{"formula": "gaseous SiCl4(PMe3)", "case": "name: tetrachloro(trimethylphosphine)silicon", "xc": "PBE0-D3(BJ)//ωB97X-D3(BJ)", "remark": "not checked against measurements", "VIE [eV]": 9.20, "adiabatic ionization energy (AIE) with the cation as a loose complex of fragments [eV]": 7.55, "electron affinity (adiabatic) [eV]": 0.73, "VDE (anion) [eV]": 1.99}
{"formula": "short-circuited Ru/wz-AlN/Ru heterostructure with all layers (0001)-oriented", "case": "8 cation planes thick, hcp Ru strained to fit the film, abrupt single-domain model", "xc": "r²SCAN+rVV10", "remark": "not checked against measurements; sensitive to the k-mesh", "internal electric field along the film normal (positive along the polarization) [MV/cm]": 0.9}
{"formula": "GaN", "sg": "P6₃mc", "case": "ordered alloy with In substituting for 1 of 4 Ga atoms, wurtzite phase, neutral Ga₃InN₄ cell with P3m1 symmetry, In ordered in complete (0001) layers, under uniaxial tensile stress along [0001]", "xc": "HSE06 on r²SCAN geometries", "remark": "on a coarse k-mesh that may miss the band edges", "bandgap between the highest occupied and lowest unoccupied states at the maximum of the r2SCAN stress–strain curve (zero if the guest species contributes free carriers) [eV]": 0.42}
{"formula": "AlN(10-10) with coadsorbed NH₂ and H, one on each first-layer Al and N atom, respectively", "case": "surface N atom (bonded to 3 H and Al; donating an H bond to N, donating an H bond to S; 0.1 Å above the adsorbate-free surface's top heavy atom) beside reacted H2S (split into SH (with no bond to the surface) and H (on N)), θ = 1.08 nm⁻²", "xc": "HSE06 ΔSCF on r²SCAN+rVV10 geometries", "remark": "its lab check passed, but had no case like this; other products may be lower", "BE(N 1s) relative to E_vac of the surface prior to adsorption (single-line experimental calibration) [eV]": 403.90, "N 1s binding energy shift relative to the substrate peak [eV]": 2.97}
{"formula": "sulfur at the coincidence-lattice interface between the (110) face of Mo and the (0001) face of Ru", "case": "1 solute per 1.05 nm², 15:16 surface unit cell match, twist angle 24.7°, Ru strain 3% and 0.9%", "xc": "GGA-PBEsol", "remark": "not checked against measurements; an idealized interface, with no sites tried inside the Ru", "solute binding energy at the most stable site relative to a substitutional site in bulk Mo, negative if bound [eV]": -1.23}
{"formula": "gas-phase reaction Sn(SiH3)Cl3 → SnCl3 + SiH3", "xc": "a collision-limit estimate on r²SCAN-D4//PBE0-D3(BJ)", "remark": "not checked against measurements", "log10 k_∞ (s⁻¹), upper bound, 200 °C": -8.5, "log10 k_∞ (s⁻¹), upper bound, 300 °C": -3.8, "log10 k_∞ (s⁻¹), upper bound, 400 °C": -0.5}
{"formula": "MoSi₂", "sg": "I4/mmm", "case": "stacking fault on the (110) plane, 1/4[1-11] shift, stretched by 3% perpendicular to the fault, work against the constant load included", "xc": "r²SCAN", "remark": "rough", "normal displacement across the fault (positive for expansion) [Å]": -0.05}
{"formula": "zinc-blende GeSi", "case": "Ge-site vacancy, an ordered alloy, charge -1, spin 1/2, about Cs symmetry, nucleus: Si with 4 Ge at 2.40 to 2.43 Å, 7.52 Å from the atom with the most spin", "xc": "DD-PBE0 on HSE06 geometries", "remark": "a lower, rearranged state exists; the state is in doubt; the ground state is unsure", "spin-up minus spin-down electron count in the atom's Voronoi cell [electrons]": 0.033}
{"formula": "elementary step CH₃CH(CH₂)CH₃* + * → CH₃C(CH₂)CH₃* + H* on Al₃Ta(110) with Al termination", "xc": "r²SCAN+rVV10//rev-vdW-DF2", "remark": "the same calculation in rev-vdW-DF2 missed its lab check", "energy barrier for the surface reaction from the adsorbed initial state [eV]": 1.00}
{"formula": "bond scission of adsorbed CH₃C(C)CH₃ that gives CH₃C(C)CH₂* and H* on nickel (111)", "xc": "harmonic transition-state theory on optB88-vdW//rev-vdW-DF2", "remark": "the same calculation in rev-vdW-DF2 missed its lab check on barriers", "log10 of the rate constant of the forward reaction in s⁻¹ at 200 °C": 4.3, "log10 of the rate constant of the forward reaction in s⁻¹ at 300 °C": 5.7, "log10 of the rate constant of the forward reaction in s⁻¹ at 400 °C": 6.7, "log10(k_rev/s⁻¹) at 300 °C, per site at unit coverages": 7.5}
{"formula": "dissociation of adsorbed CH₃OH into adsorbed CH₂OH and H on the Al/Co-terminated CoAl(110) surface", "xc": "harmonic transition-state theory on RPBE//rev-vdW-DF2", "log10 of the rate constant of the forward reaction in s⁻¹ at 200 °C": 3.8, "log10 of the rate constant of the forward reaction in s⁻¹ at 300 °C": 5.2, "log10 of the rate constant of the forward reaction in s⁻¹ at 400 °C": 6.1, "log10(k_rev/s⁻¹) at 300 °C, per site at unit coverages": 4.4, "log10 of the reaction probability per incident gas molecule at 300 °C": -10.0}
{"formula": "CaCo₂Si₂", "sg": "I4/mmm", "case": "single-crystalline, (001) top surface, in-plane current with I ⟂ [100], specularity parameter p = 0 at all surfaces", "xc": "r²SCAN + a Boltzmann size-effect model", "remark": "not checked against measurements; its bulk resistivity comes from a calculation that missed its lab check", "thin-film resistivity at 295 K and 5 nm thickness [uOhm cm]": 35.1, "thin-film resistivity at 295 K and 10 nm thickness [uOhm cm]": 25.2, "thin-film resistivity at 295 K and 20 nm thickness [uOhm cm]": 19.6}